Calculated properties

r2SCAN+U+rVV10 shifted to the HSE06 gap gives MoCu2RbBr8 (P-1) a theoretical onset above band gap of 0.06 eV, an onset of direct absorption at 10 per μm of 1.66 eV, a direct absorption at 589 nm of 5.4 per μm and an efficiency of an ideal solar cell 0.5 μm thick by direct absorption of 30.8 %.

r2SCAN+rVV10 shifted to the HSE06 gap gives AsS2 (P-1) a theoretical onset above band gap of 0.17 eV, an onset of direct absorption at 10 per μm of 2.69 eV, a direct absorption at 589 nm of 0.00 per μm and an efficiency of an ideal solar cell 0.5 μm thick by direct absorption of 11.7 %.

r2SCAN+rVV10 shifted to the HSE06 gap predicts that Tl2SrSiO4 (Pmn21) has a theoretical onset above band gap of 0.92 eV, an onset of direct absorption at 10 per μm of 3.62 eV, a direct absorption at 589 nm of 0.24 per μm and an efficiency of an ideal solar cell 0.5 μm thick by direct absorption of 8.8 %.

r2SCAN+rVV10 shifted to the HSE06 gap predicts that Sn3CaSe4 (Pm) has a theoretical onset above band gap of 0.18 eV, an onset of direct absorption at 10 per μm of 1.41 eV, a direct absorption at 589 nm of 42 per μm and an efficiency of an ideal solar cell 0.5 μm thick by direct absorption of 17.7 %.